{"compound": "Mg2YAu", "space_group": "F-43m", "system": "neutral Mg-on-Y antisite, 32-atom cell, from the pure elements", "method": "HSE06", "remark": "doubtful: it includes the strain energy of another functional's geometry", "formation enthalpy [eV]": 1.23}
{"compound": "Co2Pt2Ni3", "space_group": "I4/mmm, #139", "method": "PBEsol", "remark": "without LO-TO splitting", "top zone-centre optical mode [1/cm]": 263}
{"compound": "Hf4S3Se4Te", "space_group": "P3m1", "system": "Zr substituting for Hf (site 2 of 4), 1 in 12", "method": "SCAN+rVV10", "density of states N(E) averaged over approximately EF ± 0.4 eV [states/eV per atom]": 0.192}
{"compound": "ScRh6Ga5", "space_group": "C2/m", "system": "neutral Rh vacancy (next to 7 Ga, 6 Rh and 1 Sc), 36-atom cell, from the pure elements", "method": "SevenNet-0 (machine-learned potential)", "formation enthalpy [eV]": 1.33}
{"compound": "VMnFeCo", "space_group": "F-43m, #216", "method": "PBEsol", "remark": "doubtful", "cell volume per atom [Å³/atom]": 11.3}
{"compound": "NbSi", "space_group": "P2_13, #198", "system": "neutral Si vacancy, Si-rich case, periodic cell with 32 atoms", "method": "PBEsol", "formation enthalpy [eV]": 3.21}
{"compound": "TiMnAl2", "space_group": "P4/mmm", "system": "neutral Ti vacancy, 32-atom cell", "method": "r2SCAN", "density of states N(E) averaged over approximately EF ± 0.4 eV [states/eV per atom]": 0.558, "electron spin polarization in an energy window around EF [%]": -19.35, "maximum local spin moment [μ_B]": 3.306}
{"compound": "WAlO4", "space_group": "C2/m, #12", "system": "substitutional Mo impurity at the Al site, 1 out of 8", "method": "PBEsol+DMFT", "largest lasting magnetic moment of any d shell in the paramagnetic regime [μ_B]": 2.642, "largest instantaneous d-shell moment m_inst [μ_B]": 2.860}
{"compound": "lithium hexahydridoplatinate(IV) (Li2PtH6)", "space_group": "Fm-3m, #225", "system": "(111) slab, 7.6 Å thick layer", "method": "GLLB-SC", "calculated electronic band gap [eV]": 5.62}
{"compound": "ordered Cd0.25Hg0.5Zn0.25S", "space_group": "I-42m, #121", "system": "substitutional B impurity at the Zn site, 1 out of 4", "method": "PET-OMat-S (machine-learned potential)", "substitution energy [eV]": 1.78}
{"compound": "In3B2PAs4", "space_group": "Imm2, #44", "system": "(100) slab, 5.7 Å thick layer", "method": "PBEsol", "calculated electronic band gap [eV]": 0.00}
{"compound": "ordered Mg0.5Cd0.25Hg0.25Te", "space_group": "I-4, #82", "system": "substitutional Bi impurity at the Te site, 1 out of 16", "method": "PBEsol+D3", "remark": "doubtful", "M_tot per cell [μ_B]": 1, "maximum local spin moment [μ_B]": 0.429}